CoNi8Rh4 (space group C2/m) by r2SCAN -> volume per atom 11.8 A^3/atom